Calculated properties

r2SCAN run on MnRb2As2 [Ibam] finished: calculated density = 3.77 g/cc, signed distance to the hull of all other phases (positive above) = 102 meV/atom, atomisation energy per atom = 2.61 eV/atom, density of states at the Fermi energy = 0.43 per eV per atom
PBEsol run on LuLaO2F2 [P2/c] finished: calculated density = 7.20 g/cc
PBE run on CoTiP [Pnma] finished: net magnetic moment μ = 0.00 μ_B/atom
PBEsol run on NbEuNaKO5 [P4/nmm] finished: ΔE(f → empty bands) in the Hubbard-I limit = 8.3 eV
HSE06 run on K2O [I4/mmm] finished: theoretical smallest direct gap = 1.13 eV, calculated density = 1.14 g/cc, signed distance to the hull of all other phases (positive above) = 146 meV/atom; vs experimental value: K2O (CaF2 type, Fm-3m): density = 2.32 g/cm³
r2SCAN+rVV10 run on Na2BeC2O6 [C2/c] finished: net magnetic moment μ = 0.00 μ_B/atom
r2SCAN+U+rVV10 run on MnSbF8 [P-1] finished: mean atomic volume = 12.8 Å³/atom
r2SCAN run on NiScYSi2 [C2/m] finished: calculated density = 4.71 g/cc, signed distance to the hull of all other phases (positive above) = 48 meV/atom, atomisation energy per atom = 5.28 eV/atom, density of states at the Fermi energy = 0.45 per eV per atom
r2SCAN run on Sn2AuNi2Mn2 [P-4m2] finished: calculated density = 9.26 g/cc, signed distance to the hull of all other phases (positive above) = 83 meV/atom, atomisation energy per atom = 3.86 eV/atom, density of states at the Fermi energy = 0.48 per eV per atom
PBE run on MnAgCs2S4 [I-4] finished: net magnetic moment μ = 0.25 μ_B/atom
r2SCAN+U run on Mo11K5O31 [P1] finished: theoretical band-gap energy = 0.00 eV
PBE run on Os2LaB2 [Fddd] finished: ΔEf = -0.44 eV/atom
r2SCAN run on CuCsSe [P4/nmm] finished: ΔEf = -0.69 eV/atom
r2SCAN run on FeAl3O6 [Pc] finished: largest site-resolved magnetic moment = 3.77 μ_B, magnetization = 0.00 T, ferromagnetic stabilization energy relative to the lowest competing magnetic order = -169 meV per magnetic atom
r2SCAN run on Fe2CuO4 [R3m] finished: ΔEf = -1.34 eV/atom; vs experimental value: Fe2CuO4 (phase not stated): formation enthalpy = -230.69 kcal/mol (single crystal, 298 K)
r2SCAN run on HgCdS4C4N4 [I-4] finished: mean atomic volume = 20.4 Å³/atom